Task: estimate the r2SCAN+rVV10 result for TiTe2/monolayer TiS3.
Answer: work per unit area to rigidly separate the interface 0.286 J m-2, interfacial separation d_int 3.51 Å, work function Φ of the contact 5.01 eV and change in vacuum level upon adsorption of the 2D material 0.105 eV

Q: What does HSE06 + SOC give for the interface of GaSb0.125As0.875 with AlSb0.125As0.875, strained to GaSb0.125As0.875 (001)?
A: The conduction-band edge of AlSb0.125As0.875 above that of GaSb0.125As0.875 is 0.225 eV, the valence-band edge of GaSb0.125As0.875 above that of AlSb0.125As0.875 is 0.496 eV, the calculated energy gap of GaSb0.125As0.875 is 0.993 eV and the calculated energy gap of AlSb0.125As0.875 is 1.71 eV.